Calculations on the reaction SiH2Cl* → SiH2* + Cl* (decomposition of an adsorbed fragment; the group's Cl moves to a surface Si atom that is three or more bonds from its site, and its Si atom bonds to a surface Si atom that is two bonds from its site) at the two atoms of one dimer (Si-SiH2Cl and Si-Cl) on otherwise clean Si(001)-2×1, strained by +1.5% in its plane (2.44 nm² cell) with r2SCAN+rVV10 (remark: the reference surface relaxed to a lower form) yield a ΔE$_{ZPE}$ of activation of -0.02 eV.

Calculations on the reaction O-GaCl2* + Sb(SiMe3)3 → O-GaCl(Sb(SiMe3)2)* + SiMe3Cl (ligand swap with a co-reactant; following O-H* + GaCl3 → O-GaCl2* + HCl; the grafted Ga is bonded to one O and one OH of the surface) on α-cristobalite SiO2(101) with 4.9 single silanols per nm² (1.63 nm² cell) with r2SCAN+rVV10 yield a zero-point energy correction to the activation energy from the adsorbed state of -0.01 eV, a ZPE correction to the apparent activation barrier, measured from the separated reactants of -0.02 eV, a zero-point energy correction to the adsorption energy before reaction of -0.01 eV and a difference in zero-point energy between the separated products and the separated reactants (products minus reactants) of -0.01 eV.

Calculations on the reaction B(CH3)3(g) → B(CH3)2* + CH3* (dissociative adsorption) at two bonded surface atoms (bare Ge and bare Ge) on Ge(110) surface with its remaining dangling bonds terminated by H (in-plane supercell area 1.36 nm²) with r2SCAN+rVV10 yield a zero-point energy correction to the activation energy from the adsorbed state of -0.03 eV, a ZPE correction to the apparent activation barrier, measured from the separated reactants of -0.03 eV, a zero-point energy correction to the adsorption energy before reaction of 0.00 eV and a ΔZPE of reaction (separated reactants → product) of 0.01 eV.

Calculations on the etch step (*N)2(*NH)Si(CF3) + HF(g) + H2O(g) → (*N)2SiF(CF3) + *NH2 + H2O(g) (HF breaking the Si-N back bond (to *NH), with H2O as the proton's relay) on β-Si3N4(0001) with 6.0 NH2 and 6.0 NH per nm² (1.50 nm² cell) with r2SCAN+rVV10 (remark: a proton is already shared or passed in the adsorbed state) yield a ZPE correction to the activation energy from the adsorbed state of 0.01 eV and a zero-point energy correction to the co-adsorption energy of the two reactant molecules of 0.17 eV.